PBEsol gives a CuInP2S6-type monolayer of CuInP2Se6 in its polar form (the polar form is taken with its dipole pointing up, in an applied vertical field D/ε0, positive upward, atoms held fixed, steps are vacuum above minus below, without the applied field's own drop) (remark: not checked against measurements) a ΔV at D/ε$_0$ = -2 V/nm of -796.4 mV, a ΔV at D/ε$_0$ = -1 V/nm of -240.1 mV, a ΔV at D/ε$_0$ = -0.4 V/nm of 93.7 mV, a ΔV at D/ε$_0$ = 0 V/nm of 316.1 mV, a ΔV at D/ε$_0$ = 0.4 V/nm of 538.6 mV and a ΔV at D/ε$_0$ = 1 V/nm of 872.3 mV.